| formula | space group | theory | electronic DOS at the Fermi energy [per eV per atom] |
|---|---|---|---|
| Fe5Co | No. 10 | DFT-r2SCAN | 0.57 |
| La5Si2Te | No. 140 | DFT-r2SCAN | 0.67 |
| Ca2Ni3AlAs4 | No. 115 | DFT-r2SCAN | 0.46 |
| La3Pd3Bi4 | No. 220 | r²SCAN+rVV10 | 0.70 |
| SrLaNi2Sn4 | Amm2 | DFT-r2SCAN | 0.44 |
| LaIrI | P-3m1 | r²SCAN+rVV10 | 0.23 |
| BaSc4O6 | No. 63 | DFT-r2SCAN | 0.40 |
| YCoZn4 | F-43m | DFT-r2SCAN | 0.085 |
| Ca2Au3 | P4/mbm | DFT-r2SCAN | 0.33 |
| Co2WGa | P4/mmm | DFT-r2SCAN | 0.32 |
| Mn4InGeC2 | No. 187 | DFT-r2SCAN | 0.29 |
| Au6ZnGa | No. 2 | DFT-r2SCAN | 0.27 |
| Tb6Co2Ga | No. 71 | DFT-r2SCAN | 0.58 |
| Zr6Cu16Al7 | No. 225 | DFT-r2SCAN | 0.39 |
| ordered HgTe0.5Se0.5 | No. 160 | r²SCAN+rVV10 | 0.019 |
| BaGaAsF | P4/nmm | DFT-r2SCAN | 0.16 |
| LaMg2Al | F-43m | DFT-r2SCAN | 0.27 |
| La5Ni2Sb | No. 140 | DFT-r2SCAN | 0.89 |
| Nb2SnC | No. 12 | DFT-r2SCAN | 0.48 |
| Zr2CuAl2 | No. 12 | DFT-r2SCAN | 0.46 |
| BaAl3Ge2 | C2/m | DFT-r2SCAN | 0.17 |
| Mg2ZnGa | No. 38 | DFT-r2SCAN | 0.27 |
| Y3Au7Si4 | No. 12 | DFT-r2SCAN | 0.28 |
| Rh9Ir2Pd | No. 123 | DFT-r2SCAN | 1.16 |